CuSr2 (Pnnm, no. 58) by HSE06 hybrid DFT => bulk modulus K 17 GPa
NiCoHfSi3 (R3m, no. 160), at 4 GPa by r2SCAN meta-GGA => density of states within about 0.2 eV of the Fermi energy 0.312 states/eV per atom
Zn2Ru4ZrGe (P4/mmm, no. 123) by HSEsol => density of states within about 0.2 eV of the Fermi energy 0.633 states/eV per atom
indium germanate (Fd-3m, no. 227) by HSE06 hybrid DFT => theoretical energy band gap 3.12 eV; vs experiment: In2Ge2O7 (C2/m): band gap 4.43 eV
magnesium telluride (R-3m, no. 166), +0.5% biaxial strain in the (0001) plane by rev-vdW-DF2 (remark: without LO-TO splitting) => highest optical phonon frequency at Γ 246 cm⁻¹
ordered PbS0.5Se0.5 (C2/m, no. 12), -3% biaxial strain in the (001) plane by r2SCAN meta-GGA => strain-induced change in total energy 17.28 meV/atom, direction-averaged in-plane stress σip (positive for tension) -3.384 GPa
ordered Hf3Te0.5Se1.5 (Amm2, no. 38) by r²SCAN+D3(BJ) => frequency of the lowest Γ-point optical mode (negative values denote imaginary frequencies) 68.63 cm⁻¹
LiC2N2Br (C2/m, no. 12) by GGA-PBEsol => E_f 0.16 eV per atom
P2SSe2 (C2/m, no. 12) by r²SCAN+D3(BJ) => mean atomic volume 22.0 A^3/atom
Pt2HfSe3Te3 (P3m1, no. 156) by rVV10 (remark: without LO-TO splitting) => highest optical phonon frequency at Γ 205 cm⁻¹
Ga2SbTe4 (I4/m, no. 87) by GAM (remark: without LO-TO splitting) => highest optical phonon frequency at Γ 202 cm⁻¹
Na4Cs4PoTe3 (I4mm, no. 107) by r²SCAN+rVV10 => mean atomic volume 40.1 A^3/atom
Ti4N (Cmmm, no. 65) by MS-PBEl => E_f -0.75 eV per atom
Al2AgZr (P4/mmm, no. 123) by GGA-PBEsol => product of resistivity and electron mean free path, averaged over directions 15.27 10⁻¹⁶ Ω m², in-plane ρλ product 19.06 10⁻¹⁶ Ω m², (ρλ)_c 10.92 10⁻¹⁶ Ω m², Poisson's ratio (Hill) 0.264, longitudinal wave velocity of the polycrystalline aggregate 5.757 km/s, vt (polycrystal) 3.262 km/s
Ti7MnGe4 (C2/m) by PET-OMat-S (machine-learned potential) (remark: doubtful: the cell and its end members may not have kept one structure) => energy of mixing ΔE_mix (reference states: Mn2Ge and Ti2Ge, both in space group I4/mmm) -57.63 meV/atom
Bi3ScS3Te3 (Pm) by HSE06+D3(BJ) => E_f -0.78 eV per atom
AuInSb2 (Pmm2) by OFR2 => mean atomic volume 23.7 A^3/atom
CoGa2 (P4/mmm) by rev-vdW-DF2 => E_f -0.28 eV per atom
ZnRu2Zr (P4/mmm, no. 123) by HSE06 hybrid DFT (remark: without LO-TO splitting) => highest optical phonon frequency at Γ 235 cm⁻¹
CuGa2AsS2 (I-4m2), -1% uniaxial strain along [100] by HSE06 hybrid DFT (remark: doubtful: two programs disagree under PBEsol) => d_max from S to its first coordination shell 2.339 Å
Ti2MoCu (P4/mmm) by HSE03+SOC => density of states within about 0.2 eV of the Fermi energy 0.751 states/eV per atom, Fermi-surface average of vF 3.833 10⁵ m/s
NiCoS2 (R-3m) by r2SCAN meta-GGA => E_f -0.29 eV per atom
ordered In0.5Al0.5S0.5Te0.5 (Pm, no. 6) by GGA-PBEsol => frequency of the lowest Γ-point optical mode (negative values denote imaginary frequencies) 38.18 cm⁻¹, average ε∞ 13.40, mean long-wavelength refractive index 3.661
AgBTe2 (C2/m, no. 12) by GGA-PBEsol => E_f 0.12 eV per atom
YGe3 (Cmcm, no. 63), +0.8% biaxial strain in the (010) plane by r2SCAN meta-GGA => frequency of the lowest Γ-point optical mode (negative values denote imaginary frequencies) 46.43 cm⁻¹
ordered Cd0.6Hg0.4S0.8Te0.2 (Imm2, no. 44), -3% biaxial strain in the (100) plane by HISS+SOC => theoretical energy band gap 1.00 eV
Al4GaInP2Sb4 (Cm, no. 8) by GGA-PBEsol (remark: doubtful) => low-frequency dielectric constant 14.3
Ge2N2S (I4/mmm, no. 139) by r²SCAN+SOC => E_f 0.26 eV per atom
Fe3Ni4Ga (P4/mmm) by r2SCAN meta-GGA => calculated density 8.581 g cm⁻³, average nearest-neighbour interatomic distance 2.502 Å, length of lattice vector a 3.634 Å, length of lattice vector c 6.918 Å, Ni-site bond length averaged over the 14 nearest neighbours 2.662 Å
BaSrAgAuO4 (P-1) by r2SCAN meta-GGA => frequency of the highest optical mode at Γ in the computed cell 551.0 cm⁻¹, energy of mixing ΔE_mix (reference states: Sr2AgAuO4 and Ba2AgAuO4, both in space group C2/m) 2.778 meV/atom
ordered LiIn0.5Al0.5Se1.5S0.5 (P1, no. 1) by r2SCAN meta-GGA => average ε∞ 4.828, mean long-wavelength refractive index 2.197
Zn3Mg4O7 (I4/mmm, no. 139), -4.5% biaxial strain in the (001) plane by rigid-ion Morse (force field) => strain-induced change in total energy 49.31 meV/atom, direction-averaged in-plane stress σip (positive for tension) -21.17 GPa